First-principles data

Ge(111), with one H on each top Ge atom, etch step (*Ge)2Ge(OH)2 + H2O(g) + H2O(g) → (*Ge)Ge(OH)3 + *GeH + H2O(g) (H2O breaking the Ge-Ge back bond, with a second H2O as the proton's relay; once the site has reacted with 1 H2O), 1.25 nm² cell by r2SCAN+rVV10 => length of the new Ge-O bond in the product 1.78 Å, length of the new Ge-H bond in the product 1.53 Å
amorphous SiO2 surface with an OH density of 4.1 nm⁻², reaction O-H* + O-GeH3* → (O)2GeH2* + H2 (later ligand exchange; following O-H* + Ge2H6 → O-GeH3* + GeH4; the grafted Ge is bonded to one O of the surface; GeH3 = germyl), 1.45 nm² supercell by r2SCAN+rVV10 (remark: may be largely strain; one patch of a glass that a learned potential made) => length of the new Ge-O bond in the product 1.80 Å